Calculated properties

CCSD(T)//PBE0-D3(BJ) run on the gas-phase reaction Cu(NEt2) → CuH + EtN=CHMe (remark: not checked against measurements) finished: HTS − H_reactants at 298 K, single step = 127.3 kJ/mol
r2SCAN-D4//PBE0-D3(BJ) run on gas-phase reaction GaH2(NCO) → GaH + HNCO (remark: not checked against measurements) finished: HTS − H_reactants at 298 K, single step = 226.1 kJ/mol
CCSD(T)//PBE0-D3(BJ) run on gas-phase reaction Ge(iBu)Cl3 → GeHCl3 + Me2C=CH2 (remark: not checked against measurements) finished: HTS − H_reactants at 298 K, single step = 311.3 kJ/mol
CCSD(T)//PBE0-D3(BJ) run on the gas-phase reaction Ti(NMe2)3(NEt2) → TiH(NMe2)3 + EtN=CHMe (remark: not checked against measurements) finished: HTS − H_reactants at 298 K, single step = 176.7 kJ/mol
ωB97M(2)//PBE0-D3(BJ) run on gas-phase reaction Zn(OMe)2 + H2O → Zn(OH)(OMe) + MeOH (remark: not checked against measurements; the saddle lies below the separated products; the reactants first form a complex; the barrier from the reactants' complex may be much higher) finished: single-step enthalpy barrier at 298 K from separated reactants = -21.4 kJ/mol
PW6B95-D3(BJ)//ωB97X-D3(BJ) run on gas-phase abstraction Pt(MeCp)(CH3)3 + OH → Pt(cyclo[C(CH2)CHCHCHCH])(CH3)3 + H2O (remark: the same calculation in ωB97M-V missed its lab check on activation energies) finished: enthalpy of activation at 298 K (doublet pathway, from separated reactants) = -14.9 kJ/mol
ωB97M(2)//PBE0-D3(BJ) run on gas-phase reaction InMe2(vinyl) → InHMe2 + C2H2 (remark: not checked against measurements) finished: HTS − H_reactants at 298 K, single step = 214.0 kJ/mol
ωB97M-V//PBE0-D3(BJ) run on gas-phase reaction Rh(EtCp)(chd) → Rh(cyclo[CH2CHCHCHCHCH]) + EtCpH, EtCpH: 1-ethylcyclopentadiene, chd: 1,3-cyclohexadiene (remark: this method missed its lab check on main-group barriers; the saddle lies below the separated products) finished: transition-state enthalpy relative to reactants at 298 K, one step = 310.5 kJ/mol
PW6B95-D3(BJ)//ωB97X-D3(BJ) run on the gas-phase reaction MoH2Cp2 + B(OH)(OSiH3)2 → MoH(OB(OSiH3)2)Cp2 + H2, second reactant: a molecular model of boron's hydroxyl; surface modeled: silica (remark: not checked against measurements) finished: enthalpy barrier at 298 K with respect to the free reactants on the singlet potential energy surface = 161.7 kJ/mol
PW6B95-D3(BJ)//ωB97X-D3(BJ) run on homogeneous gas reaction Zn(C2H5)2 + OH → Zn(C2H4)(C2H5) + H2O (abstraction route) (remark: the same calculation in ωB97M-V missed its lab check on activation energies) finished: enthalpy of activation at 298 K (doublet pathway, from separated reactants) = -99.0 kJ/mol
ωB97M-V//ωB97X-D3(BJ) run on vapor-phase conversion of IrH(CO)3 into IrH2(OH)(CO)3 via H2O oxidative addition (remark: this method missed its lab check on activation energies) finished: enthalpy barrier at 298 K with respect to the free reactants on the singlet potential energy surface = 133.2 kJ/mol
ωB97M(2)//PBE0-D3(BJ) run on gas-phase reaction ZrH4 + H2O → ZrH3(OH) + H2 (remark: not checked against measurements; the reactants first form a complex; the barrier from the reactants' complex may be much higher) finished: single-step enthalpy barrier at 298 K from separated reactants = -56.0 kJ/mol